Simulation summary

With r2SCAN meta-GGA, we obtain for a MoPAs(010) slab (#36) (17.2-Å-thick slab) an average nearest-neighbor distance of 2.365 Å, a slab thickness d between the centres of the outermost atoms of 16.26 Å and a shortest nearest-neighbor distance of 2.278 Å.

Calculations on a VPd(110) slab (#123) (3.8-Å-thick slab) with DFT (PBEsol) yield an average nearest-neighbor distance of 2.477 Å, a slab thickness d between the centres of the outermost atoms of 1.829 Å and a shortest nearest-neighbor distance of 2.400 Å.

With r2SCAN meta-GGA, we obtain for the (100) surface of Sr2Ag2In (C2/c) (20.5 Å film) an average nearest-neighbor distance of 3.008 Å, a slab thickness d between the centres of the outermost atoms of 18.72 Å and a shortest nearest-neighbor distance of 2.825 Å.

With DFT (PBEsol), we obtain for a L12 Pd3Sn(311) slab (#221) (4.8-Å-thick slab) an average nearest-neighbor distance of 2.644 Å, a slab thickness d between the centres of the outermost atoms of 3.670 Å and a shortest nearest-neighbor distance of 2.631 Å.

With HSE06 hybrid DFT, we obtain for a BiF2Cl(001) slab (#63) (14.3-Å-thick slab) an average nearest-neighbor distance of 2.437 Å, a slab thickness d between the centres of the outermost atoms of 13.36 Å and a shortest nearest-neighbor distance of 2.298 Å.

Calculations on an ordered K2.5Li0.5Sb(10-10) slab (#166) (5.1-Å-thick slab) with r2SCAN meta-GGA yield an average nearest-neighbor distance of 3.136 Å, a slab thickness d between the centres of the outermost atoms of 5.619 Å and a shortest nearest-neighbor distance of 2.613 Å.

Calculations on a PuGe3(111) slab (#221) (9.7-Å-thick slab) with DFT (PBEsol) (remark: not the ground state) yield an average nearest-neighbor distance of 2.837 Å, a slab thickness d between the centres of the outermost atoms of 7.325 Å and a shortest nearest-neighbor distance of 2.760 Å.

With r2SCAN meta-GGA, we obtain for an antifluorite magnesium germanide(110) slab (11.2-Å-thick slab) an average nearest-neighbor distance of 2.721 Å, a slab thickness d between the centres of the outermost atoms of 9.123 Å and a shortest nearest-neighbor distance of 2.683 Å.

Calculations on a Ta4CoSi(101) slab (#124) (3.9-Å-thick slab) with r2SCAN meta-GGA yield an average nearest-neighbor distance of 2.503 Å, a slab thickness d between the centres of the outermost atoms of 2.878 Å and a shortest nearest-neighbor distance of 2.291 Å.

Calculations on a HgSnBi2(110) slab (#225) (5.4-Å-thick slab) with r2SCAN meta-GGA yield an average nearest-neighbor distance of 3.141 Å, a slab thickness d between the centres of the outermost atoms of 3.707 Å and a shortest nearest-neighbor distance of 3.059 Å.

With r2SCAN meta-GGA, we obtain for a Pd4Ag3Ga(100) slab (#139) (6.2-Å-thick slab) an average nearest-neighbor distance of 2.643 Å, a slab thickness d between the centres of the outermost atoms of 4.750 Å and a shortest nearest-neighbor distance of 2.517 Å.

Calculations on a VCoAs(001) slab (#62) (10.3-Å-thick slab) with DFT (PBEsol) yield an average nearest-neighbor distance of 2.342 Å, a slab thickness d between the centres of the outermost atoms of 9.100 Å and a shortest nearest-neighbor distance of 2.243 Å.

Calculations on a Sc2In2S(11-20) slab (#166) (8.7-Å-thick slab) with r2SCAN meta-GGA yield an average nearest-neighbor distance of 2.638 Å, a slab thickness d between the centres of the outermost atoms of 7.482 Å and a shortest nearest-neighbor distance of 2.491 Å.

With r2SCAN meta-GGA, we obtain for a ScPdGa(001) slab (#62) (15.0-Å-thick slab) an average nearest-neighbor distance of 2.614 Å, a slab thickness d between the centres of the outermost atoms of 13.82 Å and a shortest nearest-neighbor distance of 2.444 Å.

Calculations on a Tl2Cu2HfS4(010) slab (#12) (5.6-Å-thick slab) with r2SCAN meta-GGA yield an average nearest-neighbor distance of 2.407 Å, a slab thickness d between the centres of the outermost atoms of 6.388 Å and a shortest nearest-neighbor distance of 2.204 Å.

With r2SCAN meta-GGA, we obtain for an Y2PTe(11-20) slab (#166) (4.1-Å-thick slab) an average nearest-neighbor distance of 2.721 Å, a slab thickness d between the centres of the outermost atoms of 2.944 Å and a shortest nearest-neighbor distance of 2.631 Å.

With r2SCAN meta-GGA, we obtain for a Ni4Zn(100) slab (#87) (8.3-Å-thick slab) an average nearest-neighbor distance of 2.396 Å, a slab thickness d between the centres of the outermost atoms of 7.503 Å and a shortest nearest-neighbor distance of 2.325 Å.

Calculations on the (111) surface of Pd2Ni6N (Fm-3m) (12.7 Å film) with r2SCAN meta-GGA yield an average nearest-neighbor distance of 2.025 Å, a slab thickness d between the centres of the outermost atoms of 10.78 Å and a shortest nearest-neighbor distance of 1.841 Å.

Calculations on a VMo2CrN4(11-20) slab (#187) (6.9-Å-thick slab) with r2SCAN meta-GGA yield an average nearest-neighbor distance of 1.991 Å, a slab thickness d between the centres of the outermost atoms of 5.484 Å and a shortest nearest-neighbor distance of 1.887 Å.

Calculations on a Fe2PtNi4(010) slab (#8) (5.1-Å-thick slab) with r2SCAN meta-GGA yield an average nearest-neighbor distance of 2.400 Å, a slab thickness d between the centres of the outermost atoms of 3.878 Å and a shortest nearest-neighbor distance of 2.320 Å.

Calculations on a Fr4OCl2(100) slab (#139) (14.5-Å-thick slab) with HSE06 hybrid DFT yield an average nearest-neighbor distance of 3.082 Å, a slab thickness d between the centres of the outermost atoms of 12.36 Å and a shortest nearest-neighbor distance of 2.717 Å.

Calculations on the (110) surface of Si2C (I41/amd) (8.0 Å film) with r2SCAN meta-GGA yield an average nearest-neighbor distance of 1.851 Å, a slab thickness d between the centres of the outermost atoms of 6.498 Å and a shortest nearest-neighbor distance of 1.720 Å.

With r2SCAN meta-GGA, we obtain for the (110) surface of NiGe2 (Fm-3m) (10.0 Å film) an average nearest-neighbor distance of 2.410 Å, a slab thickness d between the centres of the outermost atoms of 8.148 Å and a shortest nearest-neighbor distance of 2.337 Å.

Calculations on a CePdSb(11-20) slab (#194) (9.1-Å-thick slab) with DFT (PBEsol) yield an average nearest-neighbor distance of 2.744 Å, a slab thickness d between the centres of the outermost atoms of 7.400 Å and a shortest nearest-neighbor distance of 2.608 Å.